Computed values

compound  symmetry  case  method  surface energy [J/m2]
Au1 Cs2 Cu1 I6 (100)  No. 139  12.1 Å thin film  HSE06  0.06